| compound | symmetry | case | theory | remark | result |
|---|---|---|---|---|---|
| CH₃CH₂CH₃ adsorbate on Al/Cu-terminated θ-phase CuAl₂(101) | - | - | rev-vdW-DF2 | - | change in zero-point energy upon adsorption 0.01 eV; q_ads (Bader) -0.07 e; work function change upon adsorption at one adsorbate per 1.41 nm² -0.08 eV; maximum harmonic vibrational wavenumber of the adsorbate 2995 cm^-1 |
| gas-phase ligand exchange TiHCpCl2 + BH3 → TiH2CpCl + BH2Cl | - | - | PW6B95-D3(BJ)//ωB97X-D3(BJ) | not checked against measurements | H(products) − H(reactants) at 298 K 92.7 kJ/mol |
| zinc-blende GaAs | F-43m | N on As's site next to interstitial H, charge 0, spin 1/2, about C3v symmetry, nucleus: Ga with 1 H at 2.19 Å and 3 As at 2.43 Å, with the most spin | PBEsol on HSE06 geometries | - | Voronoi atomic spin population ρ 0.259 electrons |
| cubic Al₈SbAs₇ | #216 | interstitial copper atom (Cuᵢ), chemically ordered alloy | r2SCAN meta-GGA | - | net atomic charge of Cu from Bader analysis, defect charge state +1 0.20 e |
| monoclinic HfO2 | P21/c | Zr on Hf's site next to interstitial Cu, charge +2, spin 1/2, about C1 symmetry, nucleus: O with 1 Cu at 1.90 Å and 3 Hf at 2.14 to 2.20 Å, 1.9 Å from the atom with the most spin, the higher in isotropic coupling's size of 2 such | HSE06 hybrid DFT | - | oxygen-17 hyperfine interaction tensor eigenvalue closest to zero -16.0 MHz; intermediate-magnitude principal value of the ¹⁷O hyperfine tensor -16.1 MHz; ¹⁷O A-tensor eigenvalue of largest magnitude -65.9 MHz; core-polarisation term of the isotropic ¹⁷O HFCC 13.2 MHz |
| amorphous In-Ga-Zn-O (In:Ga:Zn = 2:1:2) | - | O atom (bonded to 2 In, 1 Ga and 1 Zn; 2.82 Å from the defect) at an O vacancy (charge +2; the missing O was bonded to 2 In, 1 Ga and 1 Zn; nearest metals Ga at 1.6 Å, Zn at 2.1 Å, In at 2.6 Å, In at 2.8 Å and Zn at 3.4 Å) | HSE06 on r2SCAN geometries | such values missed their lab check; a learned potential made the glass | ¹⁷O C_Q -2.55 MHz |
| OH-terminated α-quartz SiO₂(0001) with 9.7 geminal OH groups per nm² | - | ordered monolayer of the silanetriol C6H3F5O3Si (O-H* + R-Si(OH)3 → O-Si(OH)2R* + H2O, R = pentafluorophenyl), 2.44 molecules/nm², 1 per cell | rev-vdW-DF2 | this kind of calculation missed its lab check; such changes were mostly too negative; the silanes aren't cross-linked | Φ_coated − Φ_uncoated (step in E_vac at zero band bending) 0.10 eV |
| amorphous In-Ga oxide (In:Ga = 1:1) | - | O atom (bonded to 3 In and 1 Ga; 3.84 Å from the defect) at an O vacancy (charge +2; the missing O was bonded to 1 In and 2 Ga; nearest metals Ga at 2.2 Å, Ga at 2.3 Å, In at 2.5 Å, Ga at 2.8 Å and Ga at 3.6 Å) | HSE06 on r2SCAN geometries | such values missed their lab check; a learned potential made the glass | ¹⁷O C_Q 2.07 MHz |
| slab model of the monoclinic ZrO₂ (001) surface (P21/c, free-standing, 6 cation layers) | - | 2×1 cell, bare, 1 Ba and 1 V_O per 54 Å² cell with Ba substituted for Zr, dopants in the middle layers | one-shot HSE06 on r2SCAN+rVV10 orbitals and geometries | not checked against measurements; the doped film is only metastable; the k-mesh can miss a band edge | ionisation energy on the higher-vacuum-level side 8.82 eV; ionisation potential referenced to the lower of the two faces' vacuum levels 8.19 eV; E_vac − E_CBM at the surface with the higher vacuum level 3.88 eV; electron affinity (EA) on the lower-vacuum-level side 3.25 eV; computed band gap (counting any surface states) 4.9 eV |
| amorphous SiO₂ (densified) containing one interstitial Ga atom | - | averaged over the lowest-energy site in each cell | r2SCAN meta-GGA | not checked against measurements; the glass is a bond-switching model | (3+/+) CTL above the VBM 0.89 eV; (+/0) CTL above the VBM 4.67 eV |
| reactant complex of the gas-phase insertion Mo((CH3)3CN)2Cl2 + SiF2 → Mo((CH3)3CN)2(SiClF2)Cl | - | spin-zero state | r2SCAN-D4//ωB97X-D3(BJ) | not checked against measurements | relative enthalpy at 298 K (vs. separated reactants) -30.2 kJ/mol |
| cubic nickel disilicide | #225 | cobalt impurity atoms dissolved, chemical potentials bounded by the elemental phases or spontaneous vacancy formation, competing compounds not considered | RPBE on r2SCAN geometries | not checked against measurements | activation energy for interstitial diffusion at equilibrium under Ni-rich conditions, referenced to the most stable site 3.33 eV; activation energy for interstitial diffusion at equilibrium under Si-rich conditions, referenced to the most stable site 4.27 eV |
| wet chemical oxidation of the Si-Si bond in silicon (cluster model SiHF₂-SiH₃) by aqueous ClO⁻ | - | 3 more waters included explicitly, 1 mol dm⁻³ etchant, oxidation proceeds stepwise | r2SCAN-D4/SMD//B3LYP-D4 | this method missed its lab check; the vibrations don't confirm a saddle | Gibbs energy of activation Δ‡G for TS1 measured from the isolated reactants (formation of the Si-O bond, 25 °C) 29.6 kJ/mol |
| glassy GeSe | - | one H2O molecule, static geometry at the minimum-energy site of one simulation cell, centre 2.63 Å from the closest atom of the guest-free glass, closest contact H···Se = 2.17 Å | r2SCAN+rVV10 | a learned potential made the glass | QTAIM charge of the molecule -0.05 e; r_max (longest bond in the molecule) 0.998 angstrom; greatest distance moved by any atom of the glass 0.36 angstrom; strain energy E_strain of the host glass 0.41 eV |
| β-Si₃N₄(0001) terminated with 6.0 NH₂ and 6.0 NH groups per nm² | - | reaction N-H* + N-B(NH2)2* → (N)2B(NH2)* + NH3 (condensation; following N-H* + BCl3 → N-BCl2* + HCl and then N-BCl2* + NH3 → N-BCl(NH2)* + HCl and then N-BCl(NH2)* + NH3 → N-B(NH2)2* + HCl; the grafted B is bonded to one NH of the surface), simulation cell of area 1.50 nm² | HSE06-D3(BJ)//r2SCAN+rVV10 with a CCSD(T) cluster correction | not checked against measurements; includes a rearrangement after desorption | energy change on desorption of the product molecule (adsorbed → gas) -0.10 eV |
| amorphous In-Ga-Zn-O (In:Ga:Zn = 1:3:6) | - | Zn atom (bonded to 4 O at 2.00 to 2.19 Å), sample 5, generated by quenching, no defect introduced | r2SCAN meta-GGA | such values missed their lab check; a learned potential made the glass | C_Q (e²qQ/h) of ⁶⁷Zn 19.3 MHz; η (EFG) 0.51 |